Computed values

[PET-OMat-S (machine-learned potential)] orthorhombic MnCo4Al2In (Pmmm): formation energy per atom = -0.23 eV per atom
[PBEsol] hexagonal Cr2GeN (P63/mmc): cell volume per atom = 10.8 Å³/atom
[PET-OMAD-S (machine-learned potential)] tetragonal BaW7O9 (P4/mmm): lowest ω_opt(Γ) (< 0 if imaginary) = 44.68 1/cm
[HSE06] monoclinic Ir2Ga5 (C2/c), uniaxial strain ∥ [010]: -1%: calculated electronic band gap = 0.00 eV
[r2SCAN] Y2Ni2CGe2 (C2/m): shortest Ge–neighbor distance in the first coordination shell = 2.341 angstrom, longest center-to-vertex distance in the Ge coordination polyhedron = 2.431 angstrom
[r2SCAN] Zr4NiPdP2 (Pm): calculated density = 7.039 g/cm^3, average nearest-neighbour interatomic distance = 2.551 angstrom, cell parameter a = 5.317 angstrom, unit-cell parameter b = 3.690 angstrom, lattice constant c = 7.589 angstrom, lattice angle β of the conventional cell = 110.3 °
[PBEsol] trigonal WMo2Si2C5 (P3m1): formation energy per atom = 0.34 eV per atom
[PBEsol] β-MgMoO4, under uniaxial strain of +4.5% in the [100] direction, other dimensions fixed (remark: doubtful): electron band mass = 3.20 m_e
[HSE06] trigonal KFeO6Br (P312), at 5 GPa: largest atomic spin magnetic moment = 1.894 μB
[r2SCAN] tetragonal Ti2Co4CuNi (P4/mmm), at 10 GPa (remark: doubtful): density of electronic states g(E) within roughly 0.4 eV on either side of the Fermi level = 0.486 states/eV per atom, spin polarization near EF = -73.96 %, largest atomic spin magnetic moment = 1.081 μB
[r2SCAN+rVV10] trigonal W2CrTe4Se2 (P3m1), (0001)-layered antiferromagnetic order: cell parameter a = 3.512 angstrom, lattice constant c = 20.89 angstrom, calculated density = 8.096 g/cm^3, average nearest-neighbour interatomic distance = 2.656 angstrom
[LDA] tetragonal Rb2HgSnSe4 (I-42m), lattice parameters set to K2HgSnSe4 values: electron band mass = 0.33 m_e
[PBEsol] monoclinic Cs3KAg2As2 (Pm): formation energy per atom = -0.36 eV per atom
[HSE12s] GeSeTe, free-standing 2D crystal, biaxial strain ε∥ = +1%: density of electronic states g(E) within roughly 0.2 eV on either side of the Fermi level = 0.340 states/eV per atom, strain energy = 0.731 meV/atom, avg. in-plane σ2D (tension > 0) = 0.717 N/m
[PBEsol] La4SnSiGe4 (P4/m): formation energy per atom = -0.76 eV per atom
[rev-vdW-DF2] Sc2Se3 (Pnma): lowest ω_opt(Γ) (< 0 if imaginary) = 57.70 1/cm, strong-absorption onset (α = 10 μm⁻¹) = 1.376 eV, reflectance at 589 nm = 41.91 %, refractive index at 589 nm = 4.390, imaginary refractive index (589 nm) = 1.085, refractive index at 193 nm = 1.355